Computed values

crystal  symmetry  case  theory  result  experiment
c-boron nitride(110) surface  -  film thickness 3.8 Å  RPBE  EA 5.62 eV  BN (cubic, F-43m): electron affinity -0.3 eV
InGaNSb  P3m1  -  PBEsol  unit-cell parameter a 3.875 Å; c 6.588 Å; mass density 6.208 g cm⁻³; avg. NN distance rNN 2.183 Å; minimum atomic pair distance r_min 1.933 Å  -